First-principles data

Compound, Space group, System, Method, Remark, ΔE relative to the P3m1 ordered structure (20% unlike pairs) [meV/atom]
Zn2HgMgS4, P3m1, "P3m1 configuration, 10% heteroatomic pairs", DFT-PBE, -, -0.165
Zn4S2SeTe, P3m1, "P3m1 configuration, 30% heteroatomic pairs", DFT-PBEsol, -, 0.021
Ge2SbGaTe5, P3m1, P3m1 order with 30% unlike pairs, DFT-PBE, doubtful: it includes the strain energy of another functional's geometry, 0.393
Mg2CdZnTe4, P3m1, P3m1 order with 40% unlike pairs, DFT (LDA), -, 3.375